DD-r2SCANH with spin-orbit coupling gives monoclinic Zn₂P₃Cl (C2/c, monoclinic) a theoretical Eg of 2.65 eV.